Simulation summary

crystal & symmetry & system & theory & electron effective mass m* [m₀] \\
\hline
monoclinic Al3GaSe6 & Cm & - & GGA-PBEsol & 0.38 \\
monoclinic C8H12 & C2/c & at 4 GPa & rVV10 & 1.13 \\
TaS2H & R3m & - & r2SCAN+D3(BJ) & 0.66 \\
C12H16NiO2S8 & P-1 & - & HSE06+D3(BJ) & 2.12 \\